Calculated properties

When Mg3Ag4In2 [P-3m1] is calculated with r2SCAN, the resistivity times mean free path along worst axis is 18.1 ×10⁻¹⁶ Ω m².
When ZnPd2Mg2Sc [Pmc21] is calculated with r2SCAN, the resistivity times mean free path along worst axis is 16.9 ×10⁻¹⁶ Ω m².
When SrP15 [P-1] is calculated with r2SCAN+rVV10, the resistivity times mean free path along worst axis is 99.3 ×10⁻¹⁶ Ω m².
When Sn6AuSe3S2 [C2/m] is calculated with r2SCAN+rVV10, the resistivity times mean free path along worst axis is 29.8 ×10⁻¹⁶ Ω m².
We ran r2SCAN on Ga2SrSi2 [P-3m1] and found that its resistivity times mean free path along worst axis is 61.8 ×10⁻¹⁶ Ω m².
When Sr3Rh2Zn2 [Pbcm] is calculated with r2SCAN, the resistivity times mean free path along worst axis is 45.3 ×10⁻¹⁶ Ω m².
When In6PdLa [P4/mmm] is calculated with r2SCAN, the resistivity times mean free path along worst axis is 32.2 ×10⁻¹⁶ Ω m².
When GaPt4Ba2Sb3 [P-4m2] is calculated with r2SCAN, the resistivity times mean free path along worst axis is 34.1 ×10⁻¹⁶ Ω m².
When Sc8Ru2Pd [Imm2] is calculated with r2SCAN, the resistivity times mean free path along worst axis is 50.7 ×10⁻¹⁶ Ω m².
When Ta4GeB2As [P-6m2] is calculated with r2SCAN, the resistivity times mean free path along worst axis is 25.9 ×10⁻¹⁶ Ω m².
We ran r2SCAN on InPd2Y6 [Immm] and found that its resistivity times mean free path along worst axis is 52.6 ×10⁻¹⁶ Ω m².
When Ga2Pt6Ni [C2/m] is calculated with r2SCAN, the resistivity times mean free path along worst axis is 31.6 ×10⁻¹⁶ Ω m².
We ran r2SCAN on Al3Ni [P42/n] and found that its resistivity times mean free path along worst axis is 18.7 ×10⁻¹⁶ Ω m².
We ran r2SCAN on Sc3Ga4 [I4/mmm] and found that its resistivity times mean free path along worst axis is 13.9 ×10⁻¹⁶ Ω m².
We ran r2SCAN on Al2Pd9Y [P4/mmm] and found that its resistivity times mean free path along worst axis is 18.3 ×10⁻¹⁶ Ω m².
We ran r2SCAN on Rh3CaSi7 [R-3c] and found that its resistivity times mean free path along worst axis is 42.9 ×10⁻¹⁶ Ω m².
We ran r2SCAN on Pt14MnCr [P4/mmm] and found that its resistivity times mean free path along worst axis is 7.47 ×10⁻¹⁶ Ω m² and its spin polarisation of current is -3 %.
When VZn [Cmme] is calculated with r2SCAN, the resistivity times mean free path along worst axis is 21.6 ×10⁻¹⁶ Ω m².
When Zr6Hf5Sc [Cmmm] is calculated with r2SCAN, the resistivity times mean free path along worst axis is 10.4 ×10⁻¹⁶ Ω m².
We ran r2SCAN+rVV10 on ZnAuBa4 [P4/mmm] and found that its resistivity times mean free path along worst axis is 48.9 ×10⁻¹⁶ Ω m² and its spin polarisation of current is -6 %.
We ran r2SCAN on Pd12Sr2P7 [P-3] and found that its resistivity times mean free path along worst axis is 27.4 ×10⁻¹⁶ Ω m².
We ran r2SCAN+rVV10 on Bi2La4O [I4/mmm] and found that its resistivity times mean free path along worst axis is 38.0 ×10⁻¹⁶ Ω m².
When Ru3NbSc2 [Cmmm] is calculated with r2SCAN, the resistivity times mean free path along worst axis is 18.5 ×10⁻¹⁶ Ω m².
We ran r2SCAN on AlZrY2N [P4/mmm] and found that its resistivity times mean free path along worst axis is 17.0 ×10⁻¹⁶ Ω m².